Simulation summary

SrLaY2Fe (P4/mmm) by DFT-r2SCAN → mean Bader charge (Sr) 0.99 e, mean Bader charge (La) 0.54 e, mean Bader charge (Y) 0.59 e, mean Bader charge (Fe) -2.72 e
SrPd2Zn2 (I4/mmm) by DFT-r2SCAN → mean Bader charge (Sr) 1.41 e, mean Bader charge (Pd) -0.81 e, mean Bader charge (Zn) 0.11 e